tin telluride in Pnma was studied in DFT (r2SCAN), where its net magnetic moment μ equals 0.0 μ_B/atom. CsCuThSe2S in Cmcm was studied in DFT (r2SCAN), where its net magnetic moment μ equals 0.0 μ_B/atom. Within hybrid DFT (HSE06), Sc8V7O32N in I-42m is found to have a net magnetic moment μ of 0.0 μ_B/atom. Within r2SCAN+rVV10, the K-Pt-Ga compound KPt4Ga3 in P4/mmm is found to have a net magnetic moment μ of 0.0 μ_B/atom.